Simulation summary

[r2SCAN+D4] (0001)-oriented Nb2CI2 surface (#164): surface energy σ = 0.13 J m-2
[r2SCAN meta-GGA] Al4Ge3O12 (#12): magnetic moment per atom = 0.00 Bohr magnetons per atom